Calculated properties

Q: What does PBEsol on r2SCAN+rVV10 geometries give for a superlattice of alternating (110) layers of perovskite SrTiO3 and CaZrO3 (1 and 1 cation planes in turn, stress-free, space group Ccc2, pseudocubic axes a ≤ b) (remark: not checked against measurements)?
A: The ⟨Z*aa⟩ of Zr is 6.18 e, the average Born effective charge of Zr along the b axis is 6.18 e, the mean Born effective charge Z*cc of Zr is 5.79 e, the ⟨Z*aa⟩ of Ti is 5.87 e, the average Born effective charge of Ti along the b axis is 5.87 e and the mean Born effective charge Z*cc of Ti is 4.78 e.

Task: estimate the PBEsol on r2SCAN+rVV10 geometries result for perovskite SrZrO3 with 2 Ca for Sr in 8 formula units (one quasi-random cell, stress-free, space group P21/m, pseudocubic axes a ≤ b ≤ c) (remark: not checked against measurements).
Answer: ⟨Z*aa⟩ of Zr 5.90 e, average Born effective charge of Zr along the b axis 5.87 e, mean Born effective charge Z*cc of Zr 5.94 e, ⟨Z*aa⟩ of O -2.78 e, average Born effective charge of O along the b axis -2.78 e and mean Born effective charge Z*cc of O -2.82 e

Q: What does PBEsol on r2SCAN+rVV10 geometries give for Zr-substituted perovskite CaTiO3 (1 Zr on Ti sites per 8 formula units) (stress-free, space group P1, pseudocubic axes a ≤ b ≤ c) (remark: not checked against measurements)?
A: The ⟨Z*aa⟩ of Zr is 6.37 e, the average Born effective charge of Zr along the b axis is 6.37 e, the mean Born effective charge Z*cc of Zr is 6.50 e, the ⟨Z*aa⟩ of O is -3.02 e, the average Born effective charge of O along the b axis is -3.02 e and the mean Born effective charge Z*cc of O is -2.99 e.

Task: estimate the PBEsol on r2SCAN+rVV10 geometries result for Ca-substituted perovskite BaZrO3 (4 Ca on Ba sites per 8 formula units) (single quasirandom supercell, fully relaxed at zero pressure, Pm phase, pseudocubic lattice parameters a ≤ b ≤ c) (remark: not checked against measurements).
Answer: ⟨Z*aa⟩ of Zr 5.97 e, average Born effective charge of Zr along the b axis 5.85 e, mean Born effective charge Z*cc of Zr 5.97 e, ⟨Z*aa⟩ of O -2.86 e, average Born effective charge of O along the b axis -2.81 e and mean Born effective charge Z*cc of O -2.88 e